Simulation summary

We ran N12-SX on HLa₂LiO₃(010) surface (space group Immm, No. 71) (5.6 Å thin film) and found that its ionization potential (IP) is 3.9 eV.
When layered perovskite potassium tetrafluoronickelate(001) surface (19.4 Å thin film) is calculated with r²SCAN+rVV10 (remark: not the ground state), the ionization potential (IP) is 4.3 eV.
We ran AM05 on the (100) surface of In3Ga2AsSb4 (space group Imm2) (8.9 Å film) and found that its ionization potential (IP) is 4.4 eV.
We ran DFT-r2SCAN on AgAl₂CuSe₄(100) surface (space group I-42m, No. 121) (11.2 Å thin film) and found that its ionization potential (IP) is 5.7 eV.